First-principles data

The neutral Ga vacancy (V_Ga) (2-fold site) in CrGa₃ (P4₂/mnm) (32-atom cell) was studied in DFT-r2SCAN (remark: doubtful), where its M_tot per cell equals 3 μB and its highest spin magnetic moment among all atomic sites equals 1.863 μB.
Within r2SCAN+rVV10, a neutral Ti-on-Ag antisite (Ti_Ag) (site 2 of 2) in K₂Ag₂TiSe₄ (C222) (36-atom cell) is found to have a M_tot per cell of 1 μB and a highest spin magnetic moment among all atomic sites of 0.431 μB.
An As substitutional on Se (As_Se) (5-fold site) in manganese selenide (Amm2) (1 in 12) was studied in r2SCAN+rVV10, where its M_tot per cell equals 0.938 μB and its highest spin magnetic moment among all atomic sites equals 4.326 μB.
Within MGGAC, the neutral Ag vacancy (V_Ag) in CsMgAgSe₂ (C2/m) (30-atom cell) is found to have a M_tot per cell of 1.002 μB and a highest spin magnetic moment among all atomic sites of 0.283 μB.
Within r2SCAN+D3(BJ), a Sb substitutional on Ge (Sb_Ge) in potassium germanium chloride (P2₁/m) (1 in 6) is found to have a M_tot per cell of 1 μB and a highest spin magnetic moment among all atomic sites of 0.256 μB.
Within DFT-r2SCAN, a Se substitutional on O (Se_O) in Sr₄IrO₆ (R-3c) (1 in 24) is found to have a M_tot per cell of 4 μB and a highest spin magnetic moment among all atomic sites of 0.533 μB.
Within DFT (LDA), a Pb substitutional on K (Pb_K) in K₂AuMnBr₆ (P-1) (1 in 6) is found to have a M_tot per cell of 13 μB and a highest spin magnetic moment among all atomic sites of 3.872 μB.
Within DFT-r2SCAN, Al substituting for Zn (site 2 of 5) in MgZn5Te6 (P3m1) (1 in 15) (remark: doubtful) is found to have a M_tot per cell of 0.012 μB and a highest spin magnetic moment among all atomic sites of 0.001 μB.